Simulation summary

Crystal	Symmetry	System	Method	Result
ordered NaBr₀.₂₅Cl₀.₇₅	#221	(001) plane strained biaxially by +3%	r2SCAN+D3(BJ)	E_strain 11.69 meV atom⁻¹; average of the two in-plane principal stresses (tension taken as positive) 2.011 GPa
ZnAg	#123	+1.5% [110]/[001] shear strain	PET-MAD-S 1.6 (machine-learned potential)	E_strain 0.651 meV atom⁻¹; shear stress σ_s 0.900 GPa